Simulation summary

HSE06 predicts that an O vacancy with added NH near the interface of amorphous HfO2 on amorphous InGaZn4O7 (0.2 Å into the amorphous HfO2 from interface 1) (remark: one site in one model; the passivant doesn't stay bonded at the defect; this method missed its lab check) has an isotropic N-14 hyperfine coupling of the atom with the most spin (charge state +1) of 20.9 MHz.
HSE06 predicts that a Ga vacancy near the interface of Al2O3 on GaN(0001) (4.2 Å into the GaN from interface 2, the N face, (000-1), of GaN against Al2O3, at a site bonded to 4 N) (remark: one site in one model; this method missed its lab check) has an isotropic N-14 hyperfine coupling of the atom with the most spin (charge state -1) of 18.7 MHz.
HSE06 predicts that O vacancy with added N near the amorphous Al2O3/amorphous InGaZnO4 interface (6.4 Å into the amorphous InGaZnO4 from interface 1) (remark: one site in one model; this method missed its lab check) has an isotropic N-14 hyperfine coupling of the atom with the most spin (charge state +3) of 19.4 MHz.
HSE06 predicts that O vacancy with added N near the amorphous HfO2/amorphous In2O3 interface (0.0 Å into the amorphous HfO2 from interface 1) (remark: one site in one model; this method missed its lab check) has an isotropic N-14 hyperfine coupling of the atom with the most spin (charge state 0) of 19.4 MHz.
HSE06 predicts that an O vacancy with added NH near the interface of amorphous SiO2 on amorphous InGaZnO4 (model 2) (1.7 Å into the amorphous SiO2 from interface 1) (remark: one site in one model; the passivant doesn't stay bonded at the defect; this method missed its lab check) has an isotropic N-14 hyperfine coupling of the atom with the most spin (charge state +3) of 36.3 MHz.
HSE06 gives an O vacancy with added N near the interface of SiO2 on Si0.5Ge0.5(001) strained to Si (0.3 Å into the Si0.5Ge0.5 from interface 1) (remark: one site in one model; this method missed its lab check) an isotropic N-14 hyperfine coupling of the atom with the most spin (charge state 0) of 8.7 MHz.
HSE06 predicts that O vacancy with added N near the amorphous HfO2/amorphous InGa3Zn2O8 interface (1.0 Å into the amorphous HfO2 from interface 1) (remark: one site in one model; this method missed its lab check) has an isotropic N-14 hyperfine coupling of the atom with the most spin (charge state 0) of 20.7 MHz.
HSE06 predicts that O vacancy with added N near the amorphous Al2O3/amorphous InGa3Zn2O8 interface (0.7 Å into the amorphous Al2O3 from interface 1) (remark: one site in one model; this method missed its lab check) has an isotropic N-14 hyperfine coupling of the atom with the most spin (charge state 0) of 21.3 MHz.
HSE06 predicts that an N dangling bond (backed by two Si) near the interface of Si3N4 on the polar faces of Al0.25Ga0.75N (3.4 Å into the amorphous Si3N4 from interface 2, the N face, (000-1), of Al0.25Ga0.75N against Si3N4) (remark: one site in one model; this method missed its lab check) has an isotropic N-14 hyperfine coupling of the atom with the most spin (charge state 0) of 34.6 MHz.
HSE06+D3(BJ) gives an O vacancy with added N near the interface of amorphous HfO2 on monolayer WSe2 (2.0 Å into the amorphous HfO2 from interface 1) (remark: one site in one model; this method missed its lab check) an isotropic N-14 hyperfine coupling of the atom with the most spin (charge state 0) of 19.2 MHz.
HSE06 gives an O vacancy with added N near the interface of amorphous Al2O3 on bixbyite In2O3(001) (1.9 Å into the amorphous Al2O3 from interface 1) (remark: one site in one model; this method missed its lab check) an isotropic N-14 hyperfine coupling of the atom with the most spin (charge state +3) of 21.8 MHz.
HSE06 predicts that a near-interface N dangling bond back-bonded to two Al and one Ga for SiO2 on polar Al0.25Ga0.75N faces (1.0 Å into the Al0.25Ga0.75N from interface 2, the N face, (000-1), of Al0.25Ga0.75N against SiO2) (remark: one site in one model; this method missed its lab check) has an isotropic N-14 hyperfine coupling of the atom with the most spin (charge state 0) of 30.7 MHz.
HSE06 predicts that O vacancy with added N near the amorphous Al2O3/amorphous InGaZn4O7 interface (1.9 Å into the amorphous Al2O3 from interface 1) (remark: one site in one model; this method missed its lab check) has an isotropic N-14 hyperfine coupling of the atom with the most spin (charge state 0) of 24.3 MHz.
HSE06 predicts that V_O near the interface of SiO2 and Si3N4, with SiO2 on top (1.5 Å into the amorphous SiO2 from interface 1, at a site bonded to 2 Si) (remark: one site in one model; the carrier is trapped on other atoms nearby; this method missed its lab check) has an isotropic N-14 hyperfine coupling of the atom with the most spin (charge state +1) of 14.3 MHz.
HSE06 predicts that an O vacancy with added N near the interface of orthorhombic Hf0.5Zr0.5O2(100) on amorphous SiO2 (0.3 Å into the orthorhombic Hf0.5Zr0.5O2 from interface 1) (remark: one site in one model; this method missed its lab check) has an isotropic N-14 hyperfine coupling of the atom with the most spin (charge state +3) of 17.7 MHz.
HSE06 predicts that a near-interface N dangling bond back-bonded to three Ga atoms in HfO2/GaN(0001) (1.3 Å into the GaN from interface 2, the N face, (000-1), of GaN against HfO2) (remark: one site in one model; this method missed its lab check) has an isotropic N-14 hyperfine coupling of the atom with the most spin (charge state 0) of 38.3 MHz.
HSE06 predicts that a C dangling bond (backed by three Si, a C adatom over a second-layer C) with N in place of the C near the interface of SiO2 on the polar faces of 4H-SiC (0.4 Å into the amorphous SiO2 from interface 1, the Si face, (0001), of 4H-SiC against SiO2) (remark: one site in one model; this method missed its lab check) has an isotropic N-14 hyperfine coupling of the atom with the most spin (charge state +1) of 29.6 MHz.
HSE06 predicts that O vacancy with added N near the amorphous Al2O3/amorphous In3GaZn2O8 interface (0.4 Å into the amorphous Al2O3 from interface 2) (remark: one site in one model; this method missed its lab check) has an isotropic N-14 hyperfine coupling of the atom with the most spin (charge state +3) of 27.4 MHz.
HSE06 gives O vacancy with added N near the amorphous HfO2/amorphous In3GaZn2O8 interface (0.5 Å into the amorphous In3GaZn2O8 from interface 1) (remark: one site in one model; this method missed its lab check) an isotropic N-14 hyperfine coupling of the atom with the most spin (charge state 0) of 27.3 MHz.